DFT results

Within CAM-B3LYP, KAgO2 (C2/c) (remark: doubtful: it includes the strain energy of another functional's geometry) is found to have an energy relative to the Pmmm phase of -3.46 meV atom⁻¹. Hf2ZnAl (P4/mmm) was studied in HISS+SOC (remark: doubtful: it includes the strain energy of another functional's geometry), where its energy relative to the Pmmm phase equals 5.15 meV atom⁻¹.